First-principles data

r²SCAN run on CaY6S8 (space group Fm-3m, cubic) finished: reflectance (450 nm) = 5 %, reflectance (550 nm) = 10 %, reflectance (633 nm) = 52 %, reflectance (650 nm) = 59 %
r²SCAN run on Hf2CuAl3 (space group Cm, monoclinic) finished: reflectance (450 nm) = 47 %, reflectance (550 nm) = 49 %, reflectance (633 nm) = 49 %, reflectance (650 nm) = 49 %
r²SCAN run on TaPdAu (space group Imm2, orthorhombic) finished: reflectance (450 nm) = 49 %, reflectance (550 nm) = 51 %, reflectance (633 nm) = 55 %, reflectance (650 nm) = 56 %
r²SCAN run on Nb3Mo2Ru (space group P4/mmm, tetragonal) finished: reflectance (450 nm) = 57 %, reflectance (550 nm) = 64 %, reflectance (633 nm) = 65 %, reflectance (650 nm) = 66 %